Calculations on Zr substituting for Ti in HfTiN2 in P4/mmm (25% Zr) with PBEsol yield a density of states within about 0.4 eV of the Fermi level of 0.395 states/eV per atom.

Calculations on NbWS2Se2 in P3m1 with MS2 yield a density of states within about 0.4 eV of the Fermi level of 0.376 states/eV per atom.

With PBEsol, we obtain for silicon substituting for gallium (2-fold site) in PdGa5 in I4/mcm (1 out of 20) a density of states within about 0.4 eV of the Fermi level of 0.248 states/eV per atom.

With PBEsol, we obtain for tungsten substituting for hafnium in ordered Hf0.5Ti0.5Si in P21/m (12.5% W substitution) a density of states within about 0.4 eV of the Fermi level of 0.383 states/eV per atom.

Calculations on RhPd in P-6m2 with revPBE yield a density of states within about 0.4 eV of the Fermi level of 1.967 states/eV per atom.

With PBEsol, we obtain for MnNiP in P-62m a density of states within about 0.4 eV of the Fermi level of 0.651 states/eV per atom, a spin polarisation near the Fermi level of -47.42 % and a largest spin moment on one atom of 2.263 μB.

Calculations on Ga substituting for Si in TiGeSi in F222 (1 in 12) with r2SCAN yield a density of states within about 0.4 eV of the Fermi level of 0.366 states/eV per atom.

With LDA, we obtain for aluminum substituting for copper in CuS (copper(II) sulfide) in P42/mmc (1 out of 16) a density of states within about 0.4 eV of the Fermi level of 0.374 states/eV per atom.

With GFN1-xTB (tight binding), we obtain for a neutral Ge-on-C antisite in Ge5Si2C in P3m1 (under -0.5% of biaxial strain in the (0001) plane (on the ordered crystal's own axes), 32-atom cell) a density of states within about 0.4 eV of the Fermi level of 0.166 states/eV per atom.

Calculations on hafnium substituting for zirconium in ZrTi2N3 in P-3m1 (1 out of 4) with PW91 yield a density of states within about 0.4 eV of the Fermi level of 0.370 states/eV per atom.

With PBE, we obtain for a neutral N vacancy (site 4 of 4) in WMoN2 in P3m1 (under -2% of biaxial strain in the (0001) plane, 32-atom cell) a density of states within about 0.4 eV of the Fermi level of 0.379 states/eV per atom.

Calculations on a neutral vacant cobalt site (site 1 of 3) in CoNiAl2 in Imm2 (supercell size: 24 atoms) with PBE yield a density of states within about 0.4 eV of the Fermi level of 0.494 states/eV per atom, a spin polarisation near the Fermi level of 1.44 %, a net spin moment of the cell of 2.059 μB and a largest spin moment on one atom of 0.615 μB.

With PBEsol, we obtain for oxygen substituting for nitrogen in Ta2N (ditantalum nitride) in P-3m1 (1 out of 9) a density of states within about 0.4 eV of the Fermi level of 0.419 states/eV per atom.

With PBEsol, we obtain for mercury substituting for gallium in ordered In0.5Ga0.5Te in R-3m (1 out of 7) a density of states within about 0.4 eV of the Fermi level of 0.386 states/eV per atom.

Calculations on Zr4Al2CN in P-3m1 with PBE yield a density of states within about 0.4 eV of the Fermi level of 0.376 states/eV per atom.

Calculations on Pd (palladium) with PBE (remark: doubtful) yield a density of states within about 0.4 eV of the Fermi level of 1.642 states/eV per atom.

With r2SCAN, we obtain for a neutral C interstitial in LuRu3C in Cmmm (under +2.4% of biaxial strain in the (110) plane (on the ordered crystal's own axes), 30-atom cell) a density of states within about 0.4 eV of the Fermi level of 0.421 states/eV per atom.

Calculations on Hf5C2N3 in R-3m with PBE yield a density of states within about 0.4 eV of the Fermi level of 0.237 states/eV per atom.

Calculations on a neutral vacant silicon site (next to 4 Ni, 2 Pt and 4 Si) in PtNiSi2 in P4mm (supercell size: 32 atoms) with PBEsol yield a density of states within about 0.4 eV of the Fermi level of 0.200 states/eV per atom.

Calculations on bromine substituting for tellurium in Hf2SSe2Te in P3m1 (11.1% Br substitution) with r2SCAN (remark: doubtful) yield a density of states within about 0.4 eV of the Fermi level of 0.142 states/eV per atom.

With PBE, we obtain for Li4MgBi3 in I4/mmm (remark: doubtful) a density of states within about 0.4 eV of the Fermi level of 0.409 states/eV per atom.

With r2SCAN+rVV10, we obtain for TaWS4 in Cm a density of states within about 0.4 eV of the Fermi level of 0.370 states/eV per atom.

With PBEsol, we obtain for YAg3AuIn in R3m a density of states within about 0.4 eV of the Fermi level of 0.156 states/eV per atom.

Calculations on Mo2WFe3Ge2 in Pmm2 with PBEsol yield a density of states within about 0.4 eV of the Fermi level of 0.896 states/eV per atom, a spin polarisation near the Fermi level of -25.97 % and a largest spin moment on one atom of 2.220 μB.